| formula | case | method | remark | C 1s core-electron binding energy (CEBE) from the adsorbate-free substrate's vacuum level on a scale anchored to one measured line [eV] |
|---|---|---|---|---|
| hydroxylated α-cristobalite SiO2(101) (single silanols, 4.9 OH/nm²) | C atom (in C6H17HfN2O2; bonded to 3 H and N; one of 2 alike) of the adsorbed product of the step O-Hf(NEtMe)3* + H2O2 → O-Hf(NEtMe)2(OOH)* + HNEtMe (earlier: Hf(NEtMe)4 binds at O-H and loses NEtMe as HNEtMe), areal coverage of 0.61 per square nanometer | r2SCAN ΔSCF on r2SCAN+rVV10 geometries | its lab check passed, but had no case like this; the product may have lower forms | 290.62 |